Computed values

formula  symmetry  case  method  remark  result  measured
zinc monoxide  R3m  neutral Zn vacancy (VZn) (site 1 of 4), in the oxygen-rich limit, using a cell of 32 atoms  DFT (PBEsol)  -  formation energy 2.54 eV  -
zirconium orthogermanate  P4/nbm  -  SevenNet-l3i5 (machine-learned potential)  -  bulk modulus 226 GPa  ZrGeO4 (I41/a): bulk modulus = 238 GPa
alpha-strontium metasilicate  C2/c  Co dopant on a Si site (CoSi) (site 2 of 2), site fraction 1/6  hybrid DFT (HSE06)  doubtful  substitution energy 6.82 eV  -
La₂Pt₃AuSi₄  P-4m2  neutral La interstitial (Laᵢ), 30-atom simulation cell, with respect to the elemental phases  DFT (PBEsol)  -  formation energy 4.61 eV  -
Ti₂WCo₃Ge₃  Amm2  -  hybrid DFT (HSE06)  -  calculated band gap 0.00 eV  -
Ag₄Au₂Cu  Immm  -  DFT (r2SCAN)  -  density 12.71 g/cm³; mean distance to the nearest neighbour 2.774 Å; lattice constant a 2.885 Å; lattice constant b 4.017 Å; lattice constant c 20.04 Å; mean distance from Ag to its 12 nearest neighbours 2.867 Å  -
Cs₂Ge₃Te₅  C2/m  -  hybrid DFT (HSE06)  -  calculated widest gap near the Fermi level 0.243 eV; calculated gap between filled and empty levels 0.243 eV  -
ZrTi₂Ni₉  R-3m  -  EAM (force field)  -  volume 12.4 Å³ per atom  -